Calculated properties

Zn2Al2S5 (C2) | evGW0 | computed band-gap energy 4.8 eV
RbAgO2 (No. 63) | HSE06 hybrid DFT | computed band-gap energy 2.8 eV